Computed values

Crystal  Case  Theory  Remark  Result
I on tetragonal MoSi2(112), Si-terminated and precovered with 2.4 (CH3)3CN fragments/nm²  1.65 nm² of surface per periodic cell  rev-vdW-DF2  this method missed its lab check on clean surfaces; the clean surface's cell may differ in width  change in E_ads with respect to the pristine surface (positive = less strongly bound) 0.19 eV
ferroelectric orthorhombic HfO2  Si_Hf–N_O center, charge 0, spin 1/2, on the O site with 3 Hf at a mean 2.10 Å, about C1 symmetry, nucleus: N with 1 Si at 1.83 Å and 2 Hf at 2.24 to 2.29 Å, part of the defect and with the most spin  r²SCAN on HSE06 geometries  this charge is never the stable one; the electron may be partly the host's own; in a test radical the isotropic part was over 25% off the all-electron value  isotropic hyperfine parameter A_iso of ¹⁴N 51.3 MHz; ¹⁴N dipolar HFCC A_dip (A∥ = A_iso + 2A_dip) 38.7 MHz
isolated Co adatom on Cu(100) under 3% biaxial compressive strain  -  r²SCAN+rVV10  -  shortest adatom–Cu bond length at the saddle point of the hop with the lowest activation energy 2.31 Å; vertical distance above the clean surface's outermost atom at the saddle of the minimum-barrier hop 1.86 Å; Bader charge at the saddle point for the most favorable hop 0.17 e; adatom spin moment magnitude (Hirshfeld) at the lowest-barrier hopping saddle point 2.16 μB
bare Pt(111)  surface Pt atom (bonded to H and 9 Pt; level with the adsorbate-free surface's top heavy atom; one of 6 alike) beside reacted GeH4 (split into GeH (on Pt) and 3 × H (on Pt)), coverage 0.94 per nm²  r²SCAN+rVV10  other products may be lower  Pt–H bond length 1.86 Å; length of the shortest platinum–platinum bond 2.68 Å; longest Pt–Pt bond 2.86 Å